DFT results

wurtzite GaN, substitutional K impurity at the Ga site, net spin 1 μB at charge -1 and 0 μB at charge -2 / DD-r2SCAN (remark: such barriers missed their lab check, and real ones can be far lower) / electron capture barrier Eb (classical, CCD, initial charge state q = -1) 0.36 eV / Marcus barrier height for electron trapping at the defect with charge -1 0.43 eV / Marcus activation energy for hole capture by the defect in charge state -2 0.50 eV
β-Si3N4 (space group P6_3/m, #176), missing Si atom, net spin 0 μB at charge -2 and 1 μB at charge -3 / DD-r2SCAN (remark: a lower electronic state was found; one vibration describes it poorly; such barriers missed their lab check, and real ones can be far lower) / electron capture barrier Eb (classical, CCD, initial charge state q = -2) 0.03 eV / Marcus barrier height for electron trapping at the defect with charge -2 0.06 eV
α-Al2O3 (space group R-3c), Sb on Al's site, net spin 1 μB at charge +1 and 0 μB at charge 0 / DD-r2SCAN (remark: one charge is never the lowest (negative U); such barriers missed their lab check, and real ones can be far lower) / electron capture barrier Eb (classical, CCD, initial charge state q = +1) 1.51 eV / Marcus barrier height for electron trapping at the defect with charge +1 1.66 eV / Marcus activation energy for hole capture by the defect in charge state 0 2.06 eV
baddeleyite-type HfO2, substitutional Os impurity at the Hf site, net spin 2 μB at charge 0 and 1 μB at charge -1 / HISS (remark: such barriers missed their lab check, and real ones can be far lower) / electron capture barrier Eb (classical, CCD, initial charge state q = 0) 0.71 eV / Marcus barrier height for electron trapping at the defect with charge 0 0.67 eV
quartz (SiO2) (space group P3_221, #154), substitutional Re impurity at the Si site, net spin 1 μB at charge +2 and 2 μB at charge +1 / HISS (remark: from an extrapolated curve; such barriers missed their lab check, and real ones can be far lower) / height of the crossing point above the initial-state minimum in the configuration coordinate diagram, hole capture at q = +1 0.08 eV
monoclinic Ga2O3, substitutional As impurity at the O site, on the O site with 3 Ga neighbours at a mean 1.91 Å, net spin 1 μB at charge 0 and 0 μB at charge -1 / DFT (r2SCAN) (remark: one charge is never the lowest (negative U); the host also self-traps holes; from an extrapolated curve; such barriers missed their lab check, and real ones can be far lower) / height of the crossing point above the initial-state minimum in the configuration coordinate diagram, hole capture at q = -1 0.44 eV
4H-SiC, Cl–vacancy defect pair (Cl_C–V_C), on the hexagonal site of C and the hexagonal site of C, net spin 0 μB at charge +1 and 1 μB at charge 0 / HISS (remark: the carrier changes its orbital on the way; from an extrapolated curve; such barriers missed their lab check, and real ones can be far lower) / electron capture barrier Eb (classical, CCD, initial charge state q = +1) 0.01 eV / height of the crossing point above the initial-state minimum in the configuration coordinate diagram, hole capture at q = 0 2.42 eV
InGaZnO4 (space group P2/m, #10), W–H defect pair (W_In–H_i), with its cations ordered, on the In site with 6 O neighbours at a mean 2.19 Å, net spin 1 μB at charge +3 and 2 μB at charge +2 / HISS (remark: the pair isn't bound at some charges; from an extrapolated curve; such barriers missed their lab check, and real ones can be far lower) / electron capture barrier Eb (classical, CCD, initial charge state q = +3) 0.01 eV / height of the crossing point above the initial-state minimum in the configuration coordinate diagram, hole capture at q = +2 0.87 eV
zincite (ZnO), substitutional Rh impurity at the Zn site, net spin 1 μB at charge +2 and 2 μB at charge +1 / DD-r2SCAN (remark: from an extrapolated curve; such barriers missed their lab check, and real ones can be far lower) / electron capture barrier Eb (classical, CCD, initial charge state q = +2) 0.34 eV / height of the crossing point above the initial-state minimum in the configuration coordinate diagram, hole capture at q = +1 0.00 eV
c-Si, Se–H defect pair (Se_Si–H_i), net spin 0 μB at charge +1 and 1 μB at charge 0 / hybrid DFT (HSE06) (remark: depends on the cell's size; from an extrapolated curve; such barriers missed their lab check, and real ones can be far lower) / electron capture barrier Eb (classical, CCD, initial charge state q = +1) 0.00 eV
monoclinic ZrO2 (space group P21/c), Cr on Zr's site, net spin 2 μB at charge 0 and 3 μB at charge -1 / DD-r2SCAN (remark: such barriers missed their lab check, and real ones can be far lower) / electron capture barrier Eb (classical, CCD, initial charge state q = 0) 1.66 eV / Marcus barrier height for electron trapping at the defect with charge 0 1.99 eV
bixbyite In2O3 (space group Ia-3), S on O's site, net spin 0 μB at charge +6 and 1 μB at charge +5 / DD-r2SCAN (remark: it has rearranged away from the named sites; the same atoms are lower as another defect; a lower electronic state was found; one charge is never the lowest (negative U); an unsure charge correction; one vibration describes it poorly; from an extrapolated curve; such barriers missed their lab check, and real ones can be far lower) / electron capture barrier Eb (classical, CCD, initial charge state q = +6) 0.26 eV / Marcus barrier height for electron trapping at the defect with charge +6 0.16 eV